Q: What does DFT-r2SCAN give for FeNbTi [Imma] (remark: doubtful)?
A: The electronic DOS in a window of about ±0.2 eV centered on the Fermi energy is 0.756 states/eV per atom, the spin polarization near the Fermi level is 45.56 % and the largest single-site spin moment (m_max) is 2.071 μ_B.

Q: What does DFT (LDA) give for Se6Sn2Ti [C2/m]?
A: The electronic DOS in a window of about ±0.2 eV centered on the Fermi energy is 0.300 states/eV per atom.

Task: estimate the LDA (VWN) result for C15 NbCo2 [Fd-3m] (+2% biaxial strain in the (001) plane).
Answer: electronic DOS in a window of about ±0.2 eV centered on the Fermi energy 1.639 states/eV per atom

Q: What does DFT (LDA) give for C3NbTa4W [P3m1] (remark: doubtful: the k-mesh, or the interpolation on it, may be too coarse)?
A: The electronic DOS in a window of about ±0.2 eV centered on the Fermi energy is 0.321 states/eV per atom.

Task: estimate the DFT-r2SCAN result for AlPtSr2 [R3m].
Answer: electronic DOS in a window of about ±0.2 eV centered on the Fermi energy 0.771 states/eV per atom and mean Fermi speed 4.499 10⁵ m/s

Q: What does PBEsol+D3(BJ) give for rock-salt CGe?
A: The electronic DOS in a window of about ±0.2 eV centered on the Fermi energy is 0.415 states/eV per atom, the mean Fermi speed is 6.965 10⁵ m/s and the energy relative to the R3m phase is 710.3 meV per atom.

Q: What does HSE12s+SOC give for Ag2AlInPd2Zr2 [P-4m2]?
A: The electronic DOS in a window of about ±0.2 eV centered on the Fermi energy is 0.325 states/eV per atom.

Q: What does r2SCAN+D3(BJ)-ATM give for PdPt4 [R-3m]?
A: The electronic DOS in a window of about ±0.2 eV centered on the Fermi energy is 1.733 states/eV per atom.

Task: estimate the OFR2 result for CoCrFeGa [F-43m] (fixed CrFeCoSi cell) (remark: doubtful).
Answer: electronic DOS in a window of about ±0.2 eV centered on the Fermi energy 0.339 states/eV per atom, mean Fermi speed 1.871 10⁵ m/s, spin polarization near the Fermi level 49.29 % and largest single-site spin moment (m_max) 2.592 μ_B

Task: estimate the DFT-r2SCAN result for CoLuZn [Imma].
Answer: electronic DOS in a window of about ±0.2 eV centered on the Fermi energy 0.598 states/eV per atom, modulus of rigidity (Hill average) 55.11 GPa, E_VRH 143.2 GPa, ν_VRH 0.299, polycrystalline longitudinal sound velocity 4.253 km/s and aggregate shear-wave velocity V_S 2.277 km/s

Task: estimate the PBEsol+U+SOC result for rutile MoO2 [P4_2/mnm].
Answer: electronic DOS in a window of about ±0.2 eV centered on the Fermi energy 0.058 states/eV per atom, largest single-site spin moment (m_max) 2.050 μ_B and maximum absolute local orbital moment 0.130 μ_B

Task: estimate the DFT-r2SCAN result for Pt3Ag [P4/mmm].
Answer: electronic DOS in a window of about ±0.2 eV centered on the Fermi energy 1.338 states/eV per atom, mean Fermi speed 3.161 10⁵ m/s, directionally averaged bare plasma frequency 6.368 eV, ab-plane unscreened plasma frequency 7.075 eV, unscreened plasma frequency along c 4.642 eV and directionally averaged resistivity–mean free path product 6.432 10⁻¹⁶ Ω m²

Task: estimate the DFT-r2SCAN result for AuGaNi2 [P4/mmm] (remark: doubtful: the average over energy may be far from the value at the Fermi level itself, and can even change the other way).
Answer: electronic DOS in a window of about ±0.2 eV centered on the Fermi energy 0.493 states/eV per atom and mean Fermi speed 2.098 10⁵ m/s

Task: estimate the DFT-PBEsol result for NbSi4Ta2W [Pmm2] (remark: doubtful: it relaxed to a cell whose proportions differ from the given one's by over 8%).
Answer: electronic DOS in a window of about ±0.2 eV centered on the Fermi energy 0.417 states/eV per atom

Task: estimate the DFT-PBEsol result for Ta2VMo3 [P4/mmm] (on the lattice of Ta2NbMo3).
Answer: electronic DOS in a window of about ±0.2 eV centered on the Fermi energy 0.755 states/eV per atom, directionally averaged bare plasma frequency 7.407 eV, ab-plane unscreened plasma frequency 7.619 eV, unscreened plasma frequency along c 6.962 eV, directionally averaged resistivity–mean free path product 6.982 10⁻¹⁶ Ω m² and in-plane ρ_0 × λ (⊥ c) 6.640 10⁻¹⁶ Ω m²

Q: What does DFT (LDA) give for InMgZr2 [Pmmm]?
A: The electronic DOS in a window of about ±0.2 eV centered on the Fermi energy is 0.770 states/eV per atom and the mean Fermi speed is 3.550 10⁵ m/s.

Task: estimate the HISS result for Ti3C2 [R3m].
Answer: electronic DOS in a window of about ±0.2 eV centered on the Fermi energy 0.401 states/eV per atom

Task: estimate the DFT-PBEsol result for Na2LiPb [F-43m].
Answer: electronic DOS in a window of about ±0.2 eV centered on the Fermi energy 0.521 states/eV per atom, mean Fermi speed 5.457 10⁵ m/s, modulus of rigidity (Hill average) 8.97 GPa, E_VRH 23.37 GPa, elastic constant C11 24.42 GPa and elastic constant C12 17.39 GPa

Q: What does DFT-HSE06 give for CTa2 [R-3m] (fixed Hf2C cell)?
A: The electronic DOS in a window of about ±0.2 eV centered on the Fermi energy is 0.457 states/eV per atom and the mean Fermi speed is 3.657 10⁵ m/s.

Q: What does DFT-PBEsol give for As3SSc4 [Cmmm]?
A: The electronic DOS in a window of about ±0.2 eV centered on the Fermi energy is 0.234 states/eV per atom, the modulus of rigidity (Hill average) is 63.59 GPa, the E_VRH is 156.3 GPa, the ν_VRH is 0.229, the polycrystalline longitudinal sound velocity is 6.178 km/s and the aggregate shear-wave velocity V_S is 3.664 km/s.

Task: estimate the DFT-HSE06 result for FeIr3 [I4/mmm].
Answer: electronic DOS in a window of about ±0.2 eV centered on the Fermi energy 0.441 states/eV per atom, spin polarization near the Fermi level 0.66 % and largest single-site spin moment (m_max) 3.578 μ_B

Q: What does AM05 give for Ni4W [R-3m] (remark: doubtful)?
A: The electronic DOS in a window of about ±0.2 eV centered on the Fermi energy is 1.620 states/eV per atom.

Task: estimate the DFT-PBEsol result for AlAuCuGa [Cmme] (fixed IrCuGaAl cell).
Answer: electronic DOS in a window of about ±0.2 eV centered on the Fermi energy 0.377 states/eV per atom

Q: What does DFT-r2SCAN give for Ga2GeRh2 [P-3m1]?
A: The electronic DOS in a window of about ±0.2 eV centered on the Fermi energy is 0.463 states/eV per atom.

Task: estimate the DFT-r2SCAN result for Ir4ScY [F-43m].
Answer: electronic DOS in a window of about ±0.2 eV centered on the Fermi energy 0.666 states/eV per atom, directionally averaged bare plasma frequency 2.694 eV and directionally averaged resistivity–mean free path product 21.05 10⁻¹⁶ Ω m²

Q: What does SCAN+rVV10 give for AuSbSn2 [R-3m] (+3% equibiaxial strain in (0001))?
A: The electronic DOS in a window of about ±0.2 eV centered on the Fermi energy is 0.450 states/eV per atom, the mean Fermi speed is 9.373 10⁵ m/s, the elastic strain energy is 9.420 meV per atom and the mean in-plane stress σ_∥ (positive = tensile) is 2.021 GPa.

Q: What does r2SCAN+D3(BJ) give for V2MoS5Te [P3m1] (on the lattice of W2MoS5Te)?
A: The electronic DOS in a window of about ±0.2 eV centered on the Fermi energy is 0.246 states/eV per atom, the spin polarization near the Fermi level is -70.28 % and the largest single-site spin moment (m_max) is 0.985 μ_B.

Q: What does vdW-DF give for Al2BLaOs2 [P4/mmm]?
A: The electronic DOS in a window of about ±0.2 eV centered on the Fermi energy is 0.350 states/eV per atom.

Q: What does TM give for MgNiCuZn [F-43m] (at 7.5 GPa)?
A: The electronic DOS in a window of about ±0.2 eV centered on the Fermi energy is 0.398 states/eV per atom and the mean Fermi speed is 8.016 10⁵ m/s.

Task: estimate the SG4 result for Ta2TiC3 [Immm].
Answer: electronic DOS in a window of about ±0.2 eV centered on the Fermi energy 0.298 states/eV per atom

Q: What does DFT-r2SCAN give for Ag4Sn [C2/m]?
A: The electronic DOS in a window of about ±0.2 eV centered on the Fermi energy is 0.254 states/eV per atom, the directionally averaged bare plasma frequency is 6.659 eV and the directionally averaged resistivity–mean free path product is 12.63 10⁻¹⁶ Ω m².

Q: What does WC give for AgSbTe [C2/m]?
A: The electronic DOS in a window of about ±0.2 eV centered on the Fermi energy is 0.245 states/eV per atom.